{"formula": "HexSH adsorbed on α-cristobalite SiO2(101) with 2.4 OSiMe3 and 2.4 OH per nm²", "case": "associative (non-dissociative) adsorption at 0.61 nm⁻²", "xc": "r2SCAN+rVV10", "remark": "one of several forms of this termination", "slab deformation energy [eV]": 0.13, "deformation energy of the adsorbate [eV]": 0.04, "ΔE_int of the deformed adsorbate and slab [eV]": -0.80, "nonlocal correlation contribution to the adsorption energy (dispersion) [eV]": -0.43}
{"formula": "NH3 adsorbed on F-terminated Si(111), with one F on each top Si atom", "case": "associative (non-dissociative) adsorption at 0.87 nm⁻²", "xc": "r2SCAN+rVV10", "remark": "an idealized termination", "slab deformation energy [eV]": 0.18, "deformation energy of the adsorbate [eV]": 0.00, "ΔE_int of the deformed adsorbate and slab [eV]": -0.60, "nonlocal correlation contribution to the adsorption energy (dispersion) [eV]": -0.13, "ΔZPE_ads [eV]": 0.10, "highest harmonic vibrational frequency of the adsorbate [cm⁻¹]": 3593}
{"formula": "HNCO adsorbed on hydroxylated α-Al2O3(0001), with 15.3 bridging OH per nm²", "case": "coverage 0.73 per nm², intact", "xc": "r2SCAN+rVV10", "slab deformation energy [eV]": 0.08, "deformation energy of the adsorbate [eV]": 0.11, "ΔE_int of the deformed adsorbate and slab [eV]": -0.87, "nonlocal correlation contribution to the adsorption energy (dispersion) [eV]": -0.15, "ΔZPE_ads [eV]": 0.04, "highest harmonic vibrational frequency of the adsorbate [cm⁻¹]": 2523}
{"formula": "CoCp2 adsorbed on fluorinated monoclinic HfO2(001), with 7.6 bridging F per nm²", "case": "coverage 0.95 per nm², intact", "xc": "r2SCAN+rVV10", "remark": "one of several forms of this termination; the surface is metastable, as it has a lower form", "slab deformation energy [eV]": 0.28, "deformation energy of the adsorbate [eV]": 0.16, "ΔE_int of the deformed adsorbate and slab [eV]": -1.47, "nonlocal correlation contribution to the adsorption energy (dispersion) [eV]": -0.48}